DFT results

compound	system	theory	net Bader charge on the Ni atom [e]	total ligand charge by Bader partitioning [e]	Δz of the Ni atom (positive outward) [Å]	d_min(Ni–surface) [Å]	remaining back-bond count of the Ni atom to the surface
NiCl2(10-14)	top Ni atom (originally bonded to 5 Cl) carrying 2 dmae (the surface has 2 Cl fewer; dmae = 2-dimethylaminoethoxide), 1.44 nm² cell	r²SCAN+rVV10	1.16	-0.99	-0.17	2.27	3